Calculated properties

1. gaseous n-C5H12, name: pentane: binary-encounter-Bethe (BEB) theory on G0W0 levels//ωB97X-D3(BJ) (remark: not checked against measurements) total electron-impact ionization cross section at 12 eV 0.0668 Å², total electron-impact ionization cross section at 15 eV 1.49 Å², total electron-impact ionization cross section at 20 eV 4.94 Å², total electron-impact ionization cross section at 30 eV 10.1 Å², total electron-impact ionization cross section at 50 eV 14.2 Å², total electron-impact ionization cross section at 70 eV 15.0 Å²
2. gaseous MoO2Cl(OH), name: chloro(hydroxo)dioxomolybdenum: binary-encounter-Bethe (BEB) theory on Hartree-Fock orbitals with an ωB97M-V threshold (remark: not checked against measurements) total electron-impact ionization cross section at 12 eV 0.0131 Å², total electron-impact ionization cross section at 15 eV 0.479 Å², total electron-impact ionization cross section at 20 eV 2.42 Å²